amorphous InGaZnO4 (cooled at 270 K/ps), O atom (bonded to 1 In, 1 Ga and 1 Zn at 1.82 to 2.24 Å), defect-free, quenched sample 7 / r²SCAN with semicore states (remark: such values missed their lab check; a learned potential made the glass) / ¹⁷O QCC (C_Q): 5.65 MHz